Calculated properties

According to LC-ωPBE-D3(BJ)/SMD//B3LYP-D4, the attack of aqueous F⁻, accompanied by NH₄⁺, that breaks the Si–Si bond of the Si cluster model Si(SiH₃)(OH)₂-SiH₃ (associative mechanism, 3 additional explicit waters, preformed etchant complex at 1 mol/L) (remark: this method missed its lab check; the change with temperature is unreliable) has a common logarithm of the transition-state theory (TST) rate per bond per second with 1 molar pre-associated etchant at 80 °C of 1.9.
At the rev-vdW-DF2 level, the reaction PH2* → PH* + H* on Al/Rh-terminated RhAl(110) shows a P-H bond length in the transition state (breaking bond) of 1.96 Å, a magnitude of the imaginary vibrational wavenumber at the saddle point, slab kept rigid of 412 1/cm, a Q_ads^TS (Bader, net) of -0.34 e and a ZPE difference between transition state and initial state of -0.12 eV.
At the r²SCAN + Landauer transport level, the Ta-doped Σ5 (310)[001] symmetric tilt grain boundary in bcc Mo (substitutional solute on the Mo site, 1.27 atoms nm⁻²) (remark: this method missed its lab check on pure metals' clean boundaries; the solute hardly binds there; the solute's site lies off the boundary plane; may not be converged) shows an excess specific resistance relative to the clean boundary of 0.030 fΩ m², a resistance-area product of 0.698 fΩ m², a mean reflection coefficient for electrons of 46.1 % and a G/A (Landauer) of 0.6607 ×10¹⁵ S/m².
At the ωB97M-V//r²SCAN+rVV10 level, the reaction Ni* + F* + Al(CH3)3(g) → Ni(CH3)* + AlF(CH3)2(g) at a top Ni atom (originally bonded to 5 F) on NiF2(110) (1.20 nm² cell) (remark: not checked against measurements) shows a ligand-uptake reaction energy of 0.22 eV.
At the ωB97M-V/SMD//B3LYP-D4 with no outer waters level, the aqueous conversion of [Ta(C7H3NO4)(OH)3(H2O)] (pentagonal bipyramidal, singlet, ligand bound by 2 carboxyl O and 1 ring N) to [TaO(C7H3NO4)(OH)(H2O)] (octahedral, singlet, ligand bound by 2 carboxyl O and 1 ring N) (balanced by liquid water; ligand, in any protonation state: dipicolinate) (remark: not checked against measurements) shows a standard Gibbs energy change at 25 °C of 23.6 kJ mol⁻¹.
According to r²SCAN on HSE06 geometries, Mg on Al's site next to interstitial H in α-Al2O3 (space group R-3c) (charge -1, spin 1/2, about C3 symmetry, nucleus: Al with 6 O at 1.86 to 1.98 Å, 3.66 Å from the atom with the most spin, mean of 3 alike) (remark: this charge is never the stable one) has a ²⁷Al quadrupolar coupling constant of 1.96 MHz and a N↑ − N↓ in the atom's Voronoi cell of 0.002 electrons.
At the r²SCAN with semicore states level, a Ga atom (bonded to 6 O at 1.90 to 2.20 Å) in amorphous form of Ga₂O₃ (quenched, defect-free, sample ID 4) (remark: such values missed their lab check; a learned potential made the glass) shows a C_Q(⁷¹Ga) of -19.1 MHz.
According to DFT (r2SCAN), an O atom (bonded to 2 In and 2 Ga; to 1 In and 2 Ga without the defect; 3.25 Å from the defect) at an O vacancy holding two H (charge +2; as one H on metal and a hydroxyl; the missing O was bonded to 2 Ga and 1 Zn; nearest metals Ga at 1.8 Å, Ga at 1.9 Å, Zn at 2.5 Å, Zn at 3.9 Å and Ga at 3.9 Å) in amorphous form of InGaZnO₄ (remark: not checked against measurements; a learned potential made the glass; without the cell's charged background, about 0.2 eV higher per unit of positive charge; with the core hole its sign may differ) has an O 1s binding energy shift in the initial-state approximation, relative to the O mean in the pristine film of 0.39 eV and an initial-state O 1s core-level binding energy shift relative to the same atom in the defect-free structure of 0.47 eV.
According to PBEsol on HSE06 geometries, a C vacancy with 3 N in place of 3 Si beside it (charge -3; 3.8 Å into the 4H-SiC from the interface at the Si face (0001) of 4H-SiC; nearest its centre are N at 0.9 Å, C at 2.0 Å and Si at 2.0 Å) in a stack of 4H-SiC/SiO₂ heterostructure formed on the polar faces (remark: atoms' shifts narrowly missed their lab check; one small model of the interface; includes a wider rearrangement of the stack; atoms move off their sites) has a change in initial-state Si 2p binding energy caused by the defect at one atom 3.2 Å from its centre of -0.45 eV, a change in initial-state C 1s binding energy caused by the defect at one atom 3.3 Å from its centre of 0.43 eV, a change in initial-state C 1s binding energy caused by the defect at one atom 3.4 Å from its centre of -1.11 eV, a change in initial-state Si 2p binding energy caused by the defect at one atom 3.4 Å from its centre of -0.76 eV, a change in initial-state Si 2p binding energy caused by the defect at one atom 3.7 Å from its centre of -0.74 eV and a change in initial-state C 1s binding energy caused by the defect at one atom 4.3 Å from its centre of -0.79 eV.
According to r²SCAN+rVV10 on rev-vdW-DF2 geometries, an ordered monolayer of the thiol C12H26S (R-SH → RS* + H*, R = dodecyl, H* on a surface anion) on bare rutile TiO2(110) (remark: not checked against measurements; sensitive to the slab's thickness; a small difference, which magnifies errors; at one density or more, not every molecule is bonded to the surface; at one density or more, protons moved, so the layer isn't quite the equation's product) has a ΔE per added molecule (3.49 → 5.23 molecules/nm², ΔE < 0 favorable) of -1.0 eV.
According to DFT (r2SCAN), a C monovacancy (VC) in 4H-silicon carbide (4H polytype, charge 0, on the C site with 4 Si at 1.89 Å, atom: Si with 3 C at 1.87 to 2.01 Å, 1.8 Å from the defect) (remark: the vacancy's electrons may be shared out unevenly) has a ground-state Bader charge of Si of 1.95 e and a change in Si Bader charge relative to the perfect crystal of -0.78 e.
According to transition-state theory on optB88-vdW//r²SCAN+rVV10, the reaction O-H* + SiHCl3 → O-SiHCl2* + HCl on OH-terminated amorphous SiO₂ (4.1 OH nm⁻²) (in-plane cell area 1.45 nm², pressure of the gas 10 Pa) (remark: not checked against measurements; one patch of a glass that a learned potential made; the reference surface relaxed to a lower form; the slab has a lower form) has an Ea for desorption of the gaseous product (Arrhenius, 250 °C) of 0.34 eV and a log10(k_des/s⁻¹) of the gaseous product at 250 °C of 12.1.
At the DFT (LDA) level, Mg/Ta co-substituted anatase TiO₂ with 4 Mg and 8 Ta on the Ti sublattice per 12 f.u. (lowest-energy configuration found, zero stress) (remark: the same calculation in r2SCAN+rVV10 missed its lab check; these methods wrongly put other TiO2 phases below rutile) shows an E − E_rutile of 94.2 meV per formula unit.
According to r²SCAN+rVV10, the reaction Hf-O + H2 → Hf-H + H-O of one molecule with one Hf-O bond in amorphous HfSiO4 (at one 2.07 Å bond picked as typical, with the attacked Hf bonded to 6 O, and the leaving O to 1 Si and 2 Hf at angles of 100° and 141° to the bond, at the transition state) (remark: a learned potential made the glass; the attacked bond doesn't fully break) has a leaving-group distance d(Hf–O_lg) at the attacked Hf of 2.18 Å, an internuclear distance r between the target hafnium and the molecule's hydrogen atom that attacks it of 1.87 Å, a H–H separation between the attacking and transferring atoms of the molecule of 2.32 Å and a separation between the departing oxygen and the hydrogen being transferred of 0.99 Å.
At the B3LYP-D4/C-PCM with no outer waters level, MnCl₄²⁻ (aq) (tetrahedral, sextet) shows an E_ZPE of 8.7 kJ mol⁻¹, a harmonic Mn–ligand symmetric stretching frequency of 237 1/cm and a coordination number of Mn of 4.
At the ωB97X-D3(BJ) level, gaseous BH2I⁻ (doublet, anion of: iodoborane) shows a harmonic vibrational frequency of mode 1 of 6 (ascending order) of 407 1/cm, a harmonic vibrational frequency of mode 2 of 6 (ascending order) of 636 1/cm, a harmonic vibrational frequency of mode 3 of 6 (ascending order) of 735 1/cm, a harmonic vibrational frequency of mode 4 of 6 (ascending order) of 1082 1/cm, a harmonic vibrational frequency of mode 5 of 6 (ascending order) of 2492 1/cm and a harmonic vibrational frequency of mode 6 of 6 (ascending order) of 2600 1/cm.